harmonic transition-state theory on RPBE//rev-vdW-DF2 run on reaction Ti(CH3CH(CH3)O)* → Ti(CH3C(CH3)O)* + H* on Al-terminated γ-TiAl(110) (remark: may include the slab's own magnetism; the barrier may be too low, as DFT didn't follow the whole path) finished: log10 of the reverse rate constant in s⁻¹ at 300 °C, per site at unit coverages = 8.6
harmonic transition-state theory on rev-vdW-DF2 run on the reaction Ti(CH3CH(CH3)OH)(CH3CH(CH3)O)N* → Ti(CH3CH(CH3)O)N* + CH3CH(CH3)OH* on N/Ti-terminated TiN(100) (remark: this method missed its lab check on barriers; a lower minimum than the products' lies just after the saddle) finished: log10 of the reverse rate constant in s⁻¹ at 300 °C, per site at unit coverages = 12.8